First-principles data

Calculations on H2 adsorbed on Ru/Si-terminated CsCl-type RuSi(110) precovered with 6.2 P per nm² (0.97 nm² cell) with rev-vdW-DF2 yield a d(H–H) in the adsorbate of 0.75 angstrom.